Calculated properties

PBE+D3(BJ) run on Hf4S4Te3Se (P1) (remark: doubtful: it relaxed to a cell whose proportions differ from the given one's by over 8%) finished: E_mix (ref. HfSSe and HfSTe, both C2/m) = 4.671 meV/atom